monoclinic intermetallic MoIr3Pt2 [C2/m, #12]
functional: MACE-MPA-0 (machine-learned potential)
bulk elastic modulus: 326 GPa

MnFe5Al4 [P4/mmm]
functional: PET-OMat-S (machine-learned potential)
bulk elastic modulus: 173 GPa